Computed values

GFN1-xTB (tight binding) run on Ga₄As₃Bi (Amm2, orthorhombic) finished: atomic volume = 27.4 Å³/atom
GGA-PBEsol run on Ti₅Te (Cmmm, orthorhombic), at a pressure of 16 GPa finished: atomic volume = 15.3 Å³/atom
r2SCAN+rVV10 run on WSn₃S₅Se₃ (Pm, monoclinic) finished: atomic volume = 23.6 Å³/atom
MACE-MPA-0 (machine-learned potential) run on Ga₅AlSb₆ (R3, rhombohedral) finished: atomic volume = 29.7 Å³/atom
r2SCAN+rVV10 run on CuPd₂In₃ (P3̄m1, trigonal) finished: atomic volume = 16.9 Å³/atom
TPSS run on Ge₂SiC (P4̄m2, tetragonal) finished: atomic volume = 16.9 Å³/atom
HSE12s run on layered LiMoO2 (R-3m), at 2 GPa finished: atomic volume = 8.6 Å³/atom
r²SCAN run on Sr₂PtPd₃ (R3̄m, rhombohedral), -0.8% biaxial strain parallel to (101̄0) finished: atomic volume = 19.9 Å³/atom
MS-B86bl run on BaSrIn (F4̄3m, cubic) finished: atomic volume = 48.7 Å³/atom
MACE-MPA-0 (machine-learned potential) run on BaPtSnGe2 (I4mm) finished: atomic volume = 24.1 Å³/atom
SevenNet-l3i5+D3(BJ) (machine-learned potential) run on SbPO2F6 (P-1) finished: atomic volume = 14.6 Å³/atom
PET-OMat-S (machine-learned potential) run on BaHfP₂ (R3̄m, rhombohedral) finished: atomic volume = 24.7 Å³/atom